tetragonal HgBe$_2$SeTe$_2$ [I$\bar{4}$m2] / PET-OMAD-S (machine-learned potential) / shear modulus (VRH average) 27.25 GPa / VRH Young's modulus 70.50 GPa / elastic tensor component C$_{11}$ 95.42 GPa / elastic tensor component C$_{12}$ 27.64 GPa / elastic tensor component C$_{13}$ 44.62 GPa / elastic tensor component C$_{33}$ 88.10 GPa